When SrCaZn10 (Pmmm) is calculated with r²SCAN, the atomic volume is 17.6 Å^3/atom.
We ran r²SCAN+U on CoBPO4(OH)2 (P3121) and found that its atomic volume is 9.3 Å^3/atom.
When BaAg2SbTe4 (I222, orthorhombic) is calculated with r²SCAN+rVV10, the atomic volume is 33.5 Å^3/atom.
When Y2Ir3Cu (R-3m, rhombohedral) is calculated with r²SCAN, the atomic volume is 17.4 Å^3/atom.
We ran r²SCAN on Hf2CrZn (P4/mmm, tetragonal) and found that its atomic volume is 17.6 Å^3/atom.
When Y2MgPtO6 (P2_1/c, monoclinic) is calculated with r²SCAN, the atomic volume is 11.5 Å^3/atom.
We ran r²SCAN on ScRhInAl4 (P4/mmm, tetragonal) and found that its atomic volume is 17.8 Å^3/atom.
We ran r²SCAN on Ba2NpZrO6 (C2/m, monoclinic) and found that its atomic volume is 15.9 Å^3/atom.
We ran r²SCAN on InCm2SbO7 (Imma, orthorhombic) and found that its atomic volume is 13.6 Å^3/atom.
We ran r²SCAN on Ni3GeAs (Pmmn, orthorhombic) and found that its atomic volume is 12.6 Å^3/atom.
When CsAg(SeO4)2 (C2/m) is calculated with r²SCAN, the atomic volume is 16.9 Å^3/atom.
We ran r²SCAN+rVV10 on ZnInGaTe2Se2 (P1, triclinic) and found that its atomic volume is 28.7 Å^3/atom.
When HfZrRh2Sb2 (Pm) is calculated with r²SCAN, the atomic volume is 20.6 Å^3/atom.
We ran r²SCAN on CsK(ClO4)2 (R-3m) and found that its atomic volume is 17.2 Å^3/atom.
We ran r²SCAN on Sr4AgZn2 (I4/mmm, tetragonal) and found that its atomic volume is 33.9 Å^3/atom.
When NiPdV2O8 (P-3m1, trigonal) is calculated with r²SCAN+U, the atomic volume is 12.4 Å^3/atom.